Calculated properties

Fe5Co2 (C2/m) was studied in r²SCAN, where its bulk modulus K equals 193 GPa.
Ag6ZnGa8 (R-3) was studied in r²SCAN, where its bulk modulus K equals 73 GPa.
Within r2SCAN+rVV10, orthorhombic RhCs2OCl5 (Cmcm, #63) is found to have a bulk modulus K of 19 GPa.
Within r²SCAN, CsB5O8 (Pnma) is found to have a bulk modulus K of 51 GPa.